ZrTe in P-6m2 by r2SCAN+rVV10 → Q_LSP (−ε′/ε″) at 633 nm 0.00, reflectivity at 633 nm 44 %
SrZnSb2 in Pnma by r2SCAN+rVV10 → Q_LSP (−ε′/ε″) at 633 nm 0.00, reflectivity at 633 nm 40 %, light transmittance τv of a layer of thickness 10 nm under daylight illumination 41 %, reflectance difference between polarizations at 633 nm 6 points